Simulation summary

r²SCAN predicts that Y substituting for Hf adjacent to an O-site vacancy (YHf–VO) in monoclinic HfO$_2$ (P2$_1$/c, no. 14) (-1 charge state, on the oxygen site with 3 hafnium neighbors between 2.04 and 2.14 Å) (remark: such values missed their lab check) has an initial-state O 1s core-level binding energy shift relative to the pristine crystal, averaged over 2 atoms at 3.2 Å from the defect center (lower value of 2 inequivalent site types at that distance) of -0.45 eV, an initial-state chemical shift of the oxygen 1s binding energy, referenced to the perfect lattice, for the atom with the higher value of 2 distinct kinds lying 3.2 Å from the centre of the defect of -0.10 eV, an O 1s XPS binding energy shift from the pristine host (initial-state approximation, one atom 3.3 Å away from the defect center) of -0.20 eV, an O 1s XPS binding energy shift from the pristine host (initial-state approximation, one atom 3.4 Å away from the defect center) of -0.06 eV and an O 1s XPS binding energy shift from the pristine host (initial-state approximation, one atom 4.0 Å away from the defect center) of -0.14 eV.